Computed values

PtAg3 (space group Pm-3m), uniaxially strained by +2% along [001], zero transverse strain
functional: MACE-MPA-0 (machine-learned potential)
E(ε) − E(0): 2.966 meV per atom
stress along the uniaxial loading direction (positive for tension): 2.705 GPa